DFT results

At the r2SCAN+rVV10 level, Pt2InSb (Pmn21) shows a ρ of 13.46 g/cm3, a decomposition energy (negative if stable) of 70 meV per atom, a cohesive energy of 4.91 eV atom⁻¹ and a density of states at the Fermi energy of 0.25 per eV per atom. At the r2SCAN+rVV10 level, IrO(NO3)2 (P1) shows a ρ of 3.88 g/cm3, a decomposition energy (negative if stable) of 95 meV per atom and a cohesive energy of 4.06 eV atom⁻¹. At the r2SCAN+rVV10 level, Mg2MoSe3 (P-1) shows a ρ of 5.19 g/cm3, a decomposition energy (negative if stable) of 29 meV per atom and a cohesive energy of 4.10 eV atom⁻¹. According to r2SCAN, CaAg2WS4 (P3) has a ρ of 5.49 g/cm3, a decomposition energy (negative if stable) of 79 meV per atom and a cohesive energy of 4.37 eV atom⁻¹. At the r2SCAN level, Ba3Zn2O5 (Cmce) shows a ρ of 5.91 g/cm3, a decomposition energy (negative if stable) of 28 meV per atom and a cohesive energy of 4.68 eV atom⁻¹. At the r2SCAN+rVV10 level, LaSi3As5 (R3m) shows a ρ of 4.76 g/cm3, a decomposition energy (negative if stable) of 259 meV per atom, a cohesive energy of 4.01 eV atom⁻¹ and a density of states at the Fermi energy of 0.06 per eV per atom. According to r2SCAN, LaFeRuGe2 (I-4m2) (no spin) has a ρ of 8.11 g/cm3, a cohesive energy of 5.00 eV atom⁻¹ and a density of states at the Fermi energy of 0.505 per eV per atom. According to r2SCAN, ordered Ba0.6Ca0.4O (C2/m) has a ρ of 5.32 g/cm3, a decomposition energy (negative if stable) of 44 meV per atom and a cohesive energy of 5.35 eV atom⁻¹. According to r2SCAN+rVV10, InSbO3 (C2) has a ρ of 6.64 g/cm3, a decomposition energy (negative if stable) of 51 meV per atom and a cohesive energy of 4.43 eV atom⁻¹. At the r2SCAN level, ZrNbAl (Pmmm) shows a ρ of 6.22 g/cm3, a decomposition energy (negative if stable) of 11 meV per atom, a cohesive energy of 5.61 eV atom⁻¹ and a density of states at the Fermi energy of 0.66 per eV per atom. At the r2SCAN+rVV10 level, AuCAs (Pm) shows a ρ of 9.66 g/cm3, a decomposition energy (negative if stable) of 42 meV per atom, a cohesive energy of 4.83 eV atom⁻¹ and a density of states at the Fermi energy of 0.14 per eV per atom. According to rev-vdW-DF2, YInTeSe (R3m) has a ρ of 5.54 g/cm3 and a decomposition energy (negative if stable) of 33 meV per atom. According to r2SCAN+rVV10, CuInZrTe4 (P4_122) has a ρ of 6.30 g/cm3, a decomposition energy (negative if stable) of 84 meV per atom, a cohesive energy of 3.81 eV atom⁻¹ and a density of states at the Fermi energy of 0.05 per eV per atom. According to r2SCAN, post-perovskite MgGeO3 has a ρ of 5.29 g/cm3, a decomposition energy (negative if stable) of 140 meV per atom and a cohesive energy of 5.03 eV atom⁻¹. In experiments on MgGeO3 (ilmenite, R-3), the density is 4.97 g/cm³. According to r2SCAN+rVV10, In4As2S3 (P1) has a ρ of 4.77 g/cm3, a decomposition energy (negative if stable) of 62 meV per atom, a cohesive energy of 3.41 eV atom⁻¹ and a density of states at the Fermi energy of 0.01 per eV per atom. According to r2SCAN, Ba4CuN3 (P2/c) has a ρ of 5.63 g/cm3, a decomposition energy (negative if stable) of 147 meV per atom and a cohesive energy of 3.73 eV atom⁻¹. At the r2SCAN+U level, BaSr2Mn2Si4O14 (C2) shows a ρ of 4.28 g/cm3 and a decomposition energy (negative if stable) of -5 meV per atom. According to r2SCAN, CuZrO3 (P2_1) has a ρ of 5.99 g/cm3, a decomposition energy (negative if stable) of 53 meV per atom and a cohesive energy of 6.12 eV atom⁻¹. According to PBEsol, MnFe2B (Pnma) has a ρ of 8.05 g/cm3, a decomposition energy (negative if stable) of 72 meV per atom and a density of states at the Fermi energy of 1.08 per eV per atom. According to r2SCAN, GaBN2 (P21) has a ρ of 4.56 g/cm3 and a decomposition energy (negative if stable) of 44 meV per atom. At the r2SCAN+rVV10 level, Sc4Se5 (C2/c) shows a ρ of 4.83 g/cm3, a decomposition energy (negative if stable) of 14 meV per atom, a cohesive energy of 5.33 eV atom⁻¹ and a density of states at the Fermi energy of 0.45 per eV per atom. According to r2SCAN, W3Pb (C2/m) has a ρ of 16.12 g/cm3, a decomposition energy (negative if stable) of 66 meV per atom, a cohesive energy of 6.61 eV atom⁻¹ and a density of states at the Fermi energy of 0.42 per eV per atom. At the r2SCAN+rVV10 level, Mg5CrAs4 (C2/m) shows a ρ of 3.75 g/cm3, a decomposition energy (negative if stable) of 89 meV per atom and a cohesive energy of 3.12 eV atom⁻¹. At the r2SCAN+rVV10 level, AuSbF2 (C2) shows a ρ of 8.46 g/cm3, a decomposition energy (negative if stable) of 42 meV per atom, a cohesive energy of 3.73 eV atom⁻¹ and a density of states at the Fermi energy of 0.11 per eV per atom. According to r2SCAN, Y2TiO5 (P21/c) (no spin) has a ρ of 5.16 g/cm3 and a cohesive energy of 7.08 eV atom⁻¹. At the r2SCAN level, Mo2SiO5 (R32) shows a ρ of 5.24 g/cm3, a decomposition energy (negative if stable) of 40 meV per atom and a cohesive energy of 6.05 eV atom⁻¹. At the r2SCAN level, Tl4TiO4 (C2/m) shows a ρ of 7.83 g/cm3, a decomposition energy (negative if stable) of 26 meV per atom and a cohesive energy of 4.29 eV atom⁻¹. At the r2SCAN level, ZnScO2 (P3m1) shows a ρ of 4.76 g/cm3, a decomposition energy (negative if stable) of 86 meV per atom, a cohesive energy of 5.53 eV atom⁻¹ and a density of states at the Fermi energy of 0.04 per eV per atom. At the r2SCAN level, Zr3Cd2B4 (R3m) shows a ρ of 7.03 g/cm3, a decomposition energy (negative if stable) of 20 meV per atom, a cohesive energy of 5.62 eV atom⁻¹ and a density of states at the Fermi energy of 0.26 per eV per atom. At the r2SCAN level, Mn4Rh3Pt (I4/mmm) shows a ρ of 10.77 g/cm3, a decomposition energy (negative if stable) of 17 meV per atom, a cohesive energy of 4.86 eV atom⁻¹ and a density of states at the Fermi energy of 1.05 per eV per atom. At the r2SCAN+rVV10 level, Pt3Se4 (R-3m) (non-spin-polarized) shows a ρ of 10.70 g/cm3, a cohesive energy of 4.55 eV atom⁻¹ and a density of states at the Fermi energy of 0.309 per eV per atom. At the r2SCAN level, GeRuO4 (P21/c) shows a ρ of 6.61 g/cm3 and a cohesive energy of 5.09 eV atom⁻¹.